{"compound": "Cu substituting for Al at the Σ3 (112)[1-10] symmetric tilt grain boundary in RhAl with the CsCl structure", "system": "substituting on the most compressed Al site, one solute atom per 0.87 nm²", "method": "r²SCAN", "remark": "not checked against measurements", "ΔE_seg from a substitutional site in bulk RhAl (negative = attractive) [eV]": 0.27}